{"formula": "ScWCu2C", "sg": "C2/m", "xc": "r²SCAN", "density ρ [g/cm^3]": 9.27, "decomposition energy (negative if stable) [meV atom⁻¹]": 72, "cohesive energy per atom [eV/atom]": 5.71, "DOS(E_F) [per eV per atom]": 0.33}
{"formula": "ordered LaBeGe0.5Si0.5", "sg": "#44", "xc": "r²SCAN", "ΔE_f [eV/atom]": -0.61}
{"formula": "ScMg2Si2", "sg": "#136", "xc": "r²SCAN", "density ρ [g/cm^3]": 2.64, "decomposition energy (negative if stable) [meV atom⁻¹]": 130, "cohesive energy per atom [eV/atom]": 3.70, "DOS(E_F) [per eV per atom]": 0.44}
{"formula": "CsFeO2", "sg": "#4", "xc": "r2SCAN+U", "μ₀M (noncollinearity allowed) [T]": 0.00, "net magnetization per magnetic atom after relaxation of the spin directions [μB]": 0.00}
{"formula": "ThCo2Si2", "sg": "#139", "case": "spin polarisation off", "xc": "r²SCAN", "calculated VBM–CBM gap [eV]": 0.00}
{"formula": "SnMoO4", "sg": "#198", "xc": "r2SCAN+rVV10", "ΔE_f [eV/atom]": -1.92}
{"formula": "Ga4Al2Te3S3", "sg": "#8", "xc": "DD-r2SCANH with spin-orbit coupling", "calculated VBM–CBM gap [eV]": 1.33}
{"formula": "DyZr3N2", "sg": "Pmma", "xc": "r²SCAN", "remark": "4f moments left out; the magnetic order is undecided", "largest local moment [μB]": 0.26, "saturation magnetisation μ_0M_s [T]": 0.03, "absolute spin polarisation at the Fermi level [%]": 2}
{"formula": "ordered Cs0.5Li0.5CoSi2O5F", "sg": "#12", "xc": "r2SCAN+U+rVV10", "modulus of rigidity (G) [GPa]": 46, "modulus of elasticity [GPa]": 113}
{"formula": "ZnSnS", "sg": "#109", "xc": "r2SCAN+rVV10", "density ρ [g/cm^3]": 4.76, "decomposition energy (negative if stable) [meV atom⁻¹]": 481, "cohesive energy per atom [eV/atom]": 2.91, "DOS(E_F) [per eV per atom]": 0.32}
{"formula": "NiSc2S4", "sg": "Imma", "xc": "r²SCAN", "net magnetization [Bohr magnetons per atom]": 0.00}
{"formula": "AgCuFeAlTe4 (010) surface", "sg": "#25", "xc": "r2SCAN+rVV10", "surface energy [J/m²]": 0.52}
{"formula": "PdSi6", "sg": "#63", "xc": "PET-MAD, harmonic, on a structure that the potential relaxed and DFT didn't", "MLIP-predicted lowest ω_opt(Γ) (< 0 if imaginary) [cm-1]": 15, "highest zone-centre mode wavenumber from an ML force field neglecting LO/TO splitting [cm-1]": 508, "minimum phonon frequency over cell-doubling q-points with a machine-learned interatomic potential (negative values denote imaginary frequencies) [cm-1]": 7, "most negative phonon frequency (MLIP, 0 if no imaginary modes) [cm-1]": 0, "highest phonon frequency from a machine-learned interatomic potential [cm-1]": 508, "MLIP-predicted mean phonon wavenumber [cm-1]": 301}
{"formula": "Ru2VO6", "sg": "#14", "case": "spin polarisation off", "xc": "r2SCAN+U", "ΔE_f [eV/atom]": -1.67}
{"formula": "CaAlC2", "sg": "#11", "xc": "r2SCAN+rVV10", "calculated E_g (direct) [eV]": 0.11}
{"formula": "Ca2SbN3", "sg": "#12", "xc": "HSE06", "calculated E_g (direct) [eV]": 2.32}
{"formula": "K2O", "sg": "#227", "xc": "r²SCAN", "modulus of rigidity (G) [GPa]": 6, "modulus of elasticity [GPa]": 16}
{"formula": "Cu10In4Ga5AlS20", "sg": "I-4", "xc": "r²SCAN", "ΔE_f [eV/atom]": -0.70}
{"formula": "FePdTeO6", "sg": "#149", "xc": "r2SCAN+U", "density ρ [g/cm^3]": 6.27, "decomposition energy (negative if stable) [meV atom⁻¹]": 66}
{"formula": "Na2WTcO6", "sg": "#14", "xc": "HSE06", "largest local moment [μB]": 1.60, "saturation magnetisation μ_0M_s [T]": 0.00, "ferromagnetic stabilization energy relative to the lowest competing magnetic order [meV per magnetic atom]": -118}
{"formula": "Ti5Si", "sg": "R32", "case": "(11-23) surface", "xc": "r²SCAN", "surface energy [J/m²]": 2.11}
{"formula": "SrCu2S2 (110) surface", "sg": "#141", "xc": "r²SCAN", "surface energy [J/m²]": 0.47}
{"formula": "PtAu2O5", "sg": "#10", "xc": "r²SCAN", "remark": "the magnetic order is undecided", "largest local moment [μB]": 0.22, "saturation magnetisation μ_0M_s [T]": 0.07, "absolute spin polarisation at the Fermi level [%]": 37, "ferromagnetic stabilization energy relative to the lowest competing magnetic order [meV per magnetic atom]": 2}
{"formula": "CeTh2P2N2", "sg": "#166", "xc": "r²SCAN", "ΔE_f [eV/atom]": -1.80}
{"formula": "Co2NiGa3", "sg": "#164", "xc": "r²SCAN", "spin-spiral stabilization energy relative to the most stable collinear configuration [meV per magnetic atom]": 0.0, "magnitude of the spin-spiral wave vector q [° per nm]": 0, "canting angle from collinear alignment of the spin spiral's closest spins that rotate relative to each other [degrees]": 0.00, "fraction of the spin-twist energy cost canceled by competing exchange interactions [%]": 20}
{"formula": "Bi2SnO4", "sg": "#1", "xc": "r2SCAN+rVV10", "ΔE_f [eV/atom]": -1.43}
{"formula": "pyrite-type PtP2", "sg": "Pa-3", "xc": "HSE06", "calculated VBM–CBM gap [eV]": 1.74}
{"formula": "Sn(SeO3)2", "sg": "#147", "xc": "r2SCAN+U+rVV10", "net magnetization [Bohr magnetons per atom]": 0.00}
{"formula": "Mn2AlSn3Si3", "sg": "I4/mmm", "xc": "r²SCAN", "modulus of rigidity (G) [GPa]": 39, "modulus of elasticity [GPa]": 100}
{"formula": "Ba2V2O5", "sg": "P4/mmm", "xc": "PBEsol+DMFT at 600 K, paramagnetic", "ratio of the DMFT effective mass to the band mass": 3.53, "electronic specific heat coefficient γ per formula unit from dynamical mean-field theory [mJ/(mol K²)]": 47.3, "largest equal-time local moment along one axis in DMFT [μB]": 2.04, "largest long-lived local moment along one axis in paramagnetic DMFT [μB]": 1.52, "DMFT gap in the paramagnetic phase [eV]": 0.0}
{"formula": "CuInO3", "sg": "#161", "xc": "r2SCAN+U", "net magnetization [Bohr magnetons per atom]": 0.00}
{"formula": "FeOBr", "sg": "#29", "xc": "r2SCAN+U+rVV10", "largest local moment [μB]": 3.71, "saturation magnetisation μ_0M_s [T]": 0.00, "ferromagnetic stabilization energy relative to the lowest competing magnetic order [meV per magnetic atom]": -197}